DFT results

compound & space group & method & hole mass mh at 4° off the b-axis [mₑ] & hole effective mass at 15° from [101] [mₑ] & hole effective mass at 11° from [10−1] [mₑ] \\
\hline
NaAcS2O8 & P-1, #2 & r2SCAN & 3.1 & 8.1 & 36 \\